{"formula": "InGaZnO₄ in a low-density amorphous state at 5.24 g/cm³", "case": "O atom (bonded to 2 In and 1 Zn; 2.73 Å from the defect) at interstitial H (charge -1; as H on metal; nearest metals Zn at 1.6 Å, Zn at 2.6 Å, Ga at 2.7 Å, Zn at 3.1 Å and In at 3.1 Å)", "xc": "r²SCAN", "remark": "not checked against measurements; a learned potential made the glass; usually not the lowest form at this charge; without the cell's charged background, about 0.2 eV higher per unit of positive charge; with the core hole its sign may differ", "ΔE_B(O 1s, initial state) with respect to the pristine-film O average [eV]": -0.05, "initial-state ΔBE(O 1s) vs. the same atom without the defect [eV]": -0.24}